First-principles data

Q: What does MACE-MPA-0 (machine-learned potential) give for tetragonal TiGeO4 (1 0 0) in I-4m2 (5.6 Å film)?
A: The γ_surf is 0.71 J m-2.

Task: estimate the MS2 result for monoclinic CsZnI3 (0 0 1) in C2/m (12.3 Å film) (remark: doubtful: it includes the strain energy of another functional's geometry).
Answer: γ_surf 0.04 J m-2

Task: estimate the vdW-DF3-opt2 result for tetragonal Nb5Al3 (1 0 1) in I4/mcm (9.1 Å film) (remark: doubtful: it includes the strain energy of another functional's geometry).
Answer: γ_surf 2.31 J m-2

Task: estimate the HISS result for the (110) surface of Hf2Ru in P4/mmm (6.8 Å film) (remark: doubtful: it includes the strain energy of another functional's geometry).
Answer: γ_surf 2.30 J m-2